Simulation summary

Crystal  Symmetry  Case  Method  Remark  Result
(001)-oriented Fe3Pt2Pd surface  P2/m, monoclinic  19.6 Å thick  mTASK  -  electronic DOS in a window of about ±0.2 eV centered on the Fermi energy 0.591 states/eV per atom; DOS spin polarization near EF -56.61 %; largest single-site spin moment (m_max) 3.507 μB
Ta5W4Cu  P4/mmm, tetragonal  -  PBEsol  -  electronic DOS in a window of about ±0.2 eV centered on the Fermi energy 0.799 states/eV per atom; arithmetic mean of the Voigt and Reuss shear moduli 72.65 GPa; aggregate Young's modulus Y (VRH) 198.3 GPa; elastic tensor component C11 347.8 GPa; elastic tensor component C12 212.7 GPa; elastic tensor component C13 183.2 GPa
TaPd3  Pmmn  (100) surface, 4.5 Å film  rMS-RPBEl  -  electronic DOS in a window of about ±0.2 eV centered on the Fermi energy 0.746 states/eV per atom
Ti3Ni5  P4/mmm  -  PBEsol  -  electronic DOS in a window of about ±0.2 eV centered on the Fermi energy 0.633 states/eV per atom; arithmetic mean of the Voigt and Reuss shear moduli 55.05 GPa; aggregate Young's modulus Y (VRH) 150.5 GPa; elastic tensor component C11 224.8 GPa; elastic tensor component C12 201.1 GPa; elastic tensor component C13 133.3 GPa
ScPdIn2  C2/m, monoclinic  -  AM05  -  electronic DOS in a window of about ±0.2 eV centered on the Fermi energy 0.618 states/eV per atom
(010)-oriented HfCoSi surface  Pnma, orthorhombic  7.6 Å thick  vdW-DF2  -  electronic DOS in a window of about ±0.2 eV centered on the Fermi energy 0.775 states/eV per atom
(001)-oriented ZrPdIn2 surface  Cmcm, orthorhombic  6.9 Å thick  PBEsol  -  electronic DOS in a window of about ±0.2 eV centered on the Fermi energy 0.873 states/eV per atom
Ca4Ag2ZnGa  R-3m  (11-20) surface, 12.8 Å film  GAM  -  electronic DOS in a window of about ±0.2 eV centered on the Fermi energy 0.733 states/eV per atom
Ca3Zn2Si4  C2/m  -  PBEsol  -  electronic DOS in a window of about ±0.2 eV centered on the Fermi energy 0.306 states/eV per atom
(110)-oriented TaCoAl2 surface  P4/mmm, tetragonal  10.0 Å thick  r2SCAN  -  electronic DOS in a window of about ±0.2 eV centered on the Fermi energy 0.446 states/eV per atom; DOS spin polarization near EF -4.40 %; largest single-site spin moment (m_max) 1.292 μB
TiNi4  I4/m  (110) surface, 7.9 Å film  r2SCAN+rVV10  -  electronic DOS in a window of about ±0.2 eV centered on the Fermi energy 0.969 states/eV per atom
(10-11)-oriented V6Fe7 surface  R-3m, rhombohedral  11.8 Å thick  r2SCAN+rVV10  doubtful  electronic DOS in a window of about ±0.2 eV centered on the Fermi energy 0.932 states/eV per atom; DOS spin polarization near EF -6.91 %; largest single-site spin moment (m_max) 3.166 μB